Computed values

compound; space group; theory; remark; energy relative to the composition-weighted average of PtB and RhB in their I4/mmm forms [meV/atom]
RhPt3B4; C222; r2SCAN+SOC; doubtful: it includes the strain energy of another functional's geometry; -24.26